Calculated properties

Compound, Case, Functional, Remark, Final-state energy relative to the isolated neutral passivated site and gas-phase NH3 [eV]
"threefold-coordinated Si atom with one dangling bond and three Si neighbours, near the interface between HfO2 and Si(001)", "0.7 Å into the Si from interface 2, the lower (001) face of Si against HfO2, total charge 0, reaction: Si-H + NH3 → Si-NH2 + H2", HISS, one path at one site in one model; an end point may not be fully relaxed; the products have a lower arrangement; not checked against measurements, -0.52